First-principles data

With RPBE on r²SCAN geometries, we obtain for solute Sn atoms in hexagonal Hf in P63/mmc (remark: the same calculation in r2SCAN missed its lab check on differences between solutes) an equilibrium activation energy of diffusion by vacancies, from its most stable site of 3.05 eV.
Calculations on solute Ir atoms in cubic Al in Fm-3m with PBEsol on r²SCAN geometries (remark: the same calculation in r2SCAN missed its lab check on differences between solutes) yield an equilibrium activation energy of diffusion by vacancies, from its most stable site of 2.25 eV.
With RPBE on r²SCAN geometries, we obtain for solute Zn atoms in hexagonal Os in P63/mmc (remark: the same calculation in r2SCAN missed its lab check on differences between solutes) an equilibrium activation energy of diffusion by vacancies, from its most stable site of 5.52 eV.